First-principles data

Calculations on the gas-phase dissociative electron attachment e⁻ + GaMe(Me-amd) → GaMe + Me-amd⁻ (Me-amd: N,N'-dimethylacetamidinato) with ωB97M-V//ωB97X-D3(BJ) (remark: not checked against measurements) yield a thermochemical threshold E$_{th}$(0 K) of 0.50 eV. Calculations on Au2Al in Pnma (r2SCAN structure, axes b < a < c) with PBEsol + Boltzmann transport with a constant relaxation time (remark: the same calculation in r2SCAN missed its lab check on Hall coefficients for a constant mean free path) yield a normal Hall coefficient at 295 K (low field along a, negative for n-type conduction) of 1.18 ×10⁻¹⁰ m³/C, an ordinary low-field Hall coefficient R$_H$ for B ∥ b at 295 K (negative for electrons) of 0.578 ×10⁻¹⁰ m³/C, a R$_H$ (ordinary, B → 0, B ∥ c, T = 295 K, negative if electron-like) of 2.67 ×10⁻¹⁰ m³/C and a low-field ordinary Hall constant at 295 K, averaged over field directions (positive if hole-like) of 1.48 ×10⁻¹⁰ m³/C.